First-principles data

[PBEsol] Pt₂TiZrSi₂ (P4̄m2, #115), -4.5% biaxial strain in (001), no Poisson relaxation: computed minimum direct band gap = 1.080 eV
[r2SCAN] HfZr2Au3Ag3Zn3 (Imm2): ρ_calc = 11.62 g/cm^3, mean NN distance = 2.819 Å, length of lattice vector a = 4.623 Å, lattice parameter b = 13.87 Å, cell length c = 6.561 Å, average bond length from Hf to its 8 closest atoms = 2.812 Å
[r2SCAN] AlRbPH (P6₃mc, #186): E_form = -0.60 eV atom⁻¹
[BEEF-vdW] lithium gallium telluride (I4/mcm, #140): computed energy band gap = 0.00 eV [experiment: LiGaTe2 (chalcopyrite, I-42d): band gap 2.31 eV]
[PBEsol] Cu₈Cr (I4/mmm, #139): electronic DOS in a window of about ±0.2 eV centered on the Fermi energy = 0.412 states/eV per atom, electron spin polarization in an energy window around EF = 0.87 %, GH = 56.37 GPa, E_Hill = 151.2 GPa, c11 = 258.9 GPa, c12 = 77.40 GPa
[SCAN] cubic NbBaO₃: electronic DOS in a window of about ±0.2 eV centered on the Fermi energy = 0.254 states/eV per atom
[r2SCAN] rutile-type ruthenium dioxide, (001) biaxial strain, ε = -1.5%: relative change in the (001) interplanar spacing = 1.081 %
[HSE06] SnHgAs₂ (I4̄2d, #122): wavenumber of the lowest-lying optical phonon at the Brillouin zone centre (negative if imaginary) = 27.30 cm^-1